When Al3Au (Pm-3m) is calculated with PET-OMat-S (machine-learned potential), the lowest q = 0 optical phonon frequency ν$_{opt}$ (minus sign if imaginary) is 72.57 1/cm.

When orthorhombic vanadium ruthenium cobalt silicide (V$_3$RuCo$_2$Si$_3$) (Imm2) ((001) biaxial strain, ε = +1.2%) is calculated with PBEsol, the cell parameter a is 3.911 angstrom, the unit-cell parameter b is 12.06 angstrom, the c lattice constant is 5.351 angstrom, the crystallographic density D$_x$ is 6.000 g/cm3, the average nearest-neighbor distance ⟨d$_{NN}$⟩ is 2.345 angstrom and the minimum first-shell distance around Ru is 2.323 angstrom.

When rhombohedral BiInSTe$_2$ (R3m) is calculated with r2SCAN+D3(BJ), the volume is 29.7 Å3/atom.

When hexagonal Zr$_6$AlSiC$_4$ (P$\bar{6}$m2) (lattice fixed to that of Ti$_6$AlSiC$_4$) is calculated with PBEsol, the N(E) within ~0.4 eV of E$_F$ is 0.331 states/eV per atom.

When orthorhombic OsTeSe (Pmn2$_1$) is calculated with MACE-MPA-0 (machine-learned potential), the E$_{form}$ is -0.10 eV per atom.

When Cd2AsI (R3m) is calculated with PBEsol, the cell parameter a is 4.480 angstrom, the c lattice constant is 22.55 angstrom, the crystallographic density D$_x$ is 5.425 g/cm3 and the average nearest-neighbor distance ⟨d$_{NN}$⟩ is 2.662 angstrom.

When orthorhombic Au$_4$PbSiP$_2$Bi$_2$ (Amm2) is calculated with rSCAN, the N(E) within ~0.2 eV of E$_F$ is 0.328 states/eV per atom.

When GeTi2VO8 (Cmm2) is calculated with revPBE, the largest on-site spin moment is 0.884 Bohr magnetons.

We ran SCAN on tetragonal rubidium nickel arsenide (RbNi$_2$As$_2$) (I4/mmm) and found that its volume is 21.2 Å3/atom.

We ran PBE on trigonal indium gallium antimonide (InGaSb$_2$) (P3m1) (+3% [1$\bar{1}$00] uniaxial strain) and found that its average lateral strain is -0.736 %.

When tetragonal Ru-Cu-Al compound RuCu$_2$Al$_6$ (I4/mmm) is calculated with r2SCAN, the E$_{form}$ is -0.25 eV per atom.

When monoclinic Ga$_2$AlBN$_4$ (Pm) is calculated with PBEsol, the cell parameter a is 4.271 angstrom, the unit-cell parameter b is 2.991 angstrom, the c lattice constant is 6.024 angstrom, the crystallographic density D$_x$ is 5.033 g/cm3, the average nearest-neighbor distance ⟨d$_{NN}$⟩ is 1.745 angstrom and the β (conventional cell) is 90.09 °.

When orthorhombic indium gallium sulfide (InGaS$_2$) (Pmn2$_1$) is calculated with PBEsol, the volume is 21.3 Å3/atom.

We ran PET-MAD-S 1.6 (machine-learned potential) on Ti2TaVSi8 (C222) and found that its modulus of rigidity (Hill average) is 127.0 GPa, its isotropic Young's modulus in the Voigt–Reuss–Hill (VRH) scheme is 297.1 GPa, its Poisson's ratio (Voigt–Reuss–Hill average) is 0.170, its isotropic aggregate V$_P$ is 7.534 km s⁻¹, its polycrystalline transverse sound velocity is 4.752 km s⁻¹ and its Θ$_D$ (elastic) is 652.4 K.

We ran PBEsol on trigonal cesium rubidium fluoride (Cs$_5$RbF$_6$) (P$\bar{3}$m1) and found that its bulk modulus is 26 GPa.

We ran r2SCAN on Mg4TeSe3 (R3m) (-2% biaxial strain in the (0001) plane) and found that its m$_h$* (harmonic average over directions) is 0.504 m₀.